Simulation summary

Within r2SCAN, Ra2NdBiO6 (space group I4/m) is found to have a mass density of 8.67 g/cm^3 and a ΔE vs. competing phases of -102 meV per atom. Ag2AuIn5Bi (space group P3m1) was studied in r2SCAN, where its mass density equals 8.85 g/cm^3, its ΔE vs. competing phases equals 46 meV per atom, its cohesive energy (E_coh) equals 2.71 eV atom⁻¹ and its density of states at the Fermi level equals 0.36 per eV per atom.